Computed values

Hf(OiPr)4 adsorbed on TiN(111), with a full layer of NH in the places of the next N, coverage 0.68 per nm², intact by vdW-DF2 (remark: an idealized termination) → shortest Hf(adsorbate)-N(surface) bond length 2.24 angstrom
Hf(NH2)Br on Hf/N-terminated HfN(100) by rev-vdW-DF2 (remark: the program warned about an electronic state) → shortest adsorbate-to-substrate Hf–N bond distance 2.07 angstrom, shortest Hf-Hf bond length at the adsorbate/surface interface 3.10 angstrom, shortest adsorbate-to-substrate Br–Hf bond distance 2.87 angstrom, shortest adsorbate-to-substrate N–Hf bond distance 2.32 angstrom, Hf–Br bond length in the adsorbate 2.62 angstrom, Hf–N bond length in the adsorbate 2.15 angstrom